SrO2 [Cmcm] | r²SCAN | static dielectric constant: 6.4
tetragonal GaInZnSe4 [I-4] | r²SCAN | static dielectric constant: 10.2
tetragonal AlNaS2 [P-4m2] | GAM | static dielectric constant: 6.6
orthorhombic Zn5HgS6 [C222] | PBEsol | static dielectric constant: 10.4